r²SCAN run on Cl2H3Rb5 (100) (C2/m, no. 12), 12.5 Å film finished: electron affinity (EA) = 0.83 eV
r2SCAN+rVV10 run on manganese ditelluride (P-3m1, no. 164), Al replacing Mn, 1 in 9 finished: energy of substitution = 0.43 eV
MS1 run on rubidium silver arsenide Rb5AgAs2 (R-3m, no. 166), (11-20)-oriented surface, 8.9 Å film finished: VBM depth below vacuum = 2.35 eV
r2SCAN+D3(BJ) run on Mo3S4Se4W (P-6m2, no. 187) finished: lattice parameter a = 3.237 Å, c-axis lattice parameter = 25.39 Å
GGA-PBEsol run on lanthanum cobalt rhodium oxide La2CoRhO6 (R-3, no. 148), (11-20)-oriented surface, 8.4 Å film finished: computed band gap = 0.00 eV
EAM (force field) run on FeNi4Pt4 intermetallic (I4/mmm, no. 139) finished: isotropic shear modulus μ (Hill approximation) = 54.71 GPa, Young's modulus (Voigt–Reuss–Hill average) = 150.5 GPa, C11 = 298.8 GPa, C12 = 123.1 GPa, C13 = 178.3 GPa, C33 = 254.0 GPa
PET-OMat-S (machine-learned potential) run on Bi2Br2MgMnS4 (C2/m, no. 12) (remark: not the ground state) finished: isotropic shear modulus μ (Hill approximation) = 18.58 GPa, Young's modulus (Voigt–Reuss–Hill average) = 47.11 GPa, ν (Hill average) = 0.268, v_L (polycrystal) = 3.306 km s⁻¹, v_t (polycrystal) = 1.861 km s⁻¹, Debye temperature (elastic) = 212.8 K
r²SCAN run on TiCu3Al2 (P63/mmc) finished: lattice parameter a = 4.103 Å, c-axis lattice parameter = 11.10 Å
HISS run on La5NS4 (110) (I4/mmm, no. 139), 5.7 Å film finished: DOS near E_F (about ±0.2 eV) = 0.317 states/eV per atom
GGA-PBEsol run on Ag7Al intermetallic (P4/mmm, no. 123), Zn replacing Al, 1 in 4 finished: energy of substitution = 0.17 eV
r2SCAN+SOC run on CN2NbZr2 (10-10) (P-3m1, no. 164), 11.1 Å film finished: electron work function = 3.36 eV
rev-vdW-DF2 run on SSeSi2 (P1, no. 1) finished: computed band gap = 0.52 eV
HSE06 run on magnesium lanthanum germanide MgLa2Ge2 (P4/mbm, no. 127), neutral La interstitial, 30-atom cell finished: DOS near E_F (about ±0.4 eV) = 0.328 states/eV per atom
PET-OMat-S (machine-learned potential) run on Y4SiSe3 (I4/mmm), neutral Si vacancy, 32-atom cell, from the pure elements finished: E_form = 2.59 eV
r²SCAN run on Cs2SrMnBr6 (P-3m1), (10-10) surface, 13.3 Å film finished: γ_surf = 0.09 J/m²
HSE06 run on Rh7Ni2 (P-31m), Co substituting for Ni, 1 in 6 finished: energy of substitution = -0.13 eV
mTASK run on chalcopyrite-type CuN2P, Se replacing N, 1 in 20 finished: total spin moment m_s of the cell = 1 Bohr magnetons, maximum site-projected spin moment = 0.215 Bohr magnetons
r2SCAN0 run on lanthanum yttrium scandium oxide LaY2Sc3O9 (P1, no. 1) finished: computed width of the largest electronic gap close to E_F = 5.989 eV, computed HOMO-LUMO gap = 5.989 eV
GGA-PBEsol run on BiCaIO2 (110) (Cmcm, no. 63), 20.9 Å film finished: γ_surf = 0.66 J/m²
r2SCAN+D3(BJ) run on zirconium titanium selenide ZrTiSe4 (P2/m, no. 10), Sc replacing Zr, 1 in 4 finished: lattice parameter a = 5.999 Å, length of lattice vector b = 3.666 Å, c-axis lattice parameter = 6.367 Å, average nearest-neighbor distance at the 6-coordinate dopant site = 2.667 Å, per-atom volume change ΔV/V_0 = -1.413 %
GGA-PBEsol run on ScMo2Al4 (I4/mmm) finished: DOS near E_F (about ±0.4 eV) = 0.492 states/eV per atom
HSE06 run on Ta (P63/mmc), (0001) surface, 5.0 Å film (remark: doubtful: it includes the strain energy of another functional's geometry) finished: γ_surf = 3.71 J/m² [experiment: Ta (phase not stated): mean surface energy = 2.5 J/m² (at melting point)]
BLYP run on Y5Co2Pt intermetallic (Fmmm, no. 69), Zn replacing Co, 1 in 8 finished: DOS near E_F (about ±0.4 eV) = 1.016 states/eV per atom
r2SCAN+D3(BJ) run on BrCaO (C2/m, no. 12) finished: average volume per atom = 21.4 Å^3/atom